- PbZn5Se2Te4 (P3m1): PET-OMat-S (machine-learned potential) enthalpy of formation -0.5 eV atom⁻¹
- gamma-InSe: optB86b-vdW (remark: doubtful: it includes the strain energy of another functional's geometry) enthalpy of formation -0.5 eV atom⁻¹; vs experiment: formation enthalpy -118 kJ/mol (rhombohedral, 298 K)
- Ti<sub>6</sub>C<sub>5</sub>Se (C2/m): PBEsol enthalpy of formation -0.8 eV atom⁻¹
- Mg<sub>2</sub>CoAl (P6<sub>3</sub>/mmc): r2SCAN enthalpy of formation 0.0 eV atom⁻¹